Simulation summary

At the r²SCAN+rVV10 level, the reaction O-[C3H9Si]* + AlHMe2 → O-AlHMe* + [C3H9Si]Me (AlHMe2 = hydridodimethylaluminium) at a full inhibitor layer of (dimethylamino)trimethylsilane (bound by SiMe3(NMe2) + H* → SiC3H9* + C2H7N; 0.7 per nm²) on methylated amorphous SiO2 (a model of SiOCH), with 2.8 Si-CH3 and 1.4 OH per nm² (1.45 nm² cell) (remark: one patch of a glass that a learned potential made; the slab may have a lower form) shows a dTS(Si–C), reacting atoms of 2.54 Å, a dTS(Al–O), reacting atoms of 1.82 Å, a dTS(Si–O), reacting atoms of 1.97 Å and a dTS(Al–C), reacting atoms of 2.02 Å.